Calculated properties

Formula, Space group, Case, Theory, Result
Mo2Ru3, "R-3m, rhombohedral", -, GGA-PBE, lattice parameter a 2.746 angstrom; cell length c 33.66 angstrom; calculated density 11.22 g/cm3; mean distance to the closest neighbouring atom 2.738 angstrom
Zn6STe5, Cm, "+2% biaxial strain in the (010) plane, other dimensions held", GGA-PBE, computed minimum direct band gap 0.617 eV
Ga5AsSb4, "Imm2, orthorhombic", -0.75% uniaxial strain along [100], GGA-PBE, lattice parameter a 4.313 angstrom; cell length b 21.66 angstrom; cell length c 6.119 angstrom; calculated density 5.290 g/cm3; mean distance to the closest neighbouring atom 2.611 angstrom; minimum first-shell coordination distance d_min of Sb 2.666 angstrom
MgZn3S4, "R3m, rhombohedral", -, SevenNet-0 (machine-learned potential), formation energy per atom -0.96 eV atom⁻¹